First-principles data

[r²SCAN+SOC] CaCuAsO4 (space group Imma, No. 74): spin splitting of the valence band = 0.00 meV, valence-band linear Rashba/Dresselhaus spin-splitting coefficient = 0.00 eV Å, spin splitting ΔCB = 0.00 meV, conduction-band spin-splitting constant α = 0.00 eV Å
[r²SCAN+rVV10] C4H3N2O3PZn (space group P21/c, No. 14): hydrostatic bulk modulus = 19.6 GPa
[r2SCAN meta-GGA] K4(O2)3 (space group Cc): Fermi-level DOS projected onto O 2p orbitals (per eV per O atom) = 0.68
[r²SCAN+rVV10] Tl3Sc2CrTe6 (space group C2/m, No. 12): volume = 30 A^3/atom
[r2SCAN meta-GGA] SrCaAg2As2 (space group P-3m1, No. 164): dNN(Ag–As) = 2.60 angstrom, dNN(Ca–Ag) = 3.19 angstrom, dNN(Sr–As) = 3.33 angstrom
[r2SCAN meta-GGA] Ca3Ni6GaB2 (space group R-3m, No. 166): average Bader volume of Ca = 12.6 Å^3, average Bader volume of Ni = 15.0 Å^3, average Bader volume of Ga = 19.4 Å^3, average Bader volume of B = 8.3 Å^3
[r2SCAN meta-GGA] MnPd4In (space group C2/m, No. 12): volume = 16 A^3/atom
[r²SCAN+rVV10] K2IrBr4F2 (space group C2/m): magnetization M = 0.0 Bohr magnetons per atom
[r2SCAN meta-GGA] K6TlF12 (space group R-3, No. 148): magnetization M = 0.2 Bohr magnetons per atom
[r2SCAN meta-GGA] NaAcAu2P2 (space group P-3m1, No. 164): theoretical band gap in the presence of spin-orbit coupling = 0.00 eV
[r²SCAN shifted to the HSE06 gap] Sr3Sc2O6 (space group I4/mmm): E_onset (direct absorption, α = 1/μm) = 4.93 eV, theoretical offset of the absorption onset above the band gap = 0.88 eV, E_onset (direct absorption, α = 10/μm) = 5.94 eV, α at 589 nm (direct transitions only) = 0.00 per μm, theoretical maximum power conversion efficiency of a 0.5 μm thick solar cell from direct absorption = 0.0 %
[r2SCAN meta-GGA] Y2Ag4Al3 (space group Fmmm, No. 69): absorption cross section per particle volume (C_abs/V) for a small sphere immersed in water, 400 to 700 nm = 16 μm²/μm³, absorption cross section per particle volume (C_abs/V) for a small sphere immersed in water, 700 to 1350 nm = 5.5 μm²/μm³